Calculated properties

crystal  case  functional  remark  bond length d(F-N) [Å]  height along the surface normal, measured from the adsorbate-free slab's topmost heavy atom [Å]
pristine platinum (111) substrate  F atom (in FN; bonded to N) of reacted NF3 (split into FN (on Pt) and 2 × F (on Pt)), adsorbed at an areal density of 0.94/nm²  r²SCAN+rVV10  other products may be lower  1.35  2.7